DFT results

With r2SCAN+rVV10, we obtain for CsRbPdCl4 (Pmmm) a mean atomic volume of 33.7 Å³/atom.

Calculations on Fe4PdAl5 (P4/mmm) with r²SCAN yield a mean atomic volume of 12.7 Å³/atom.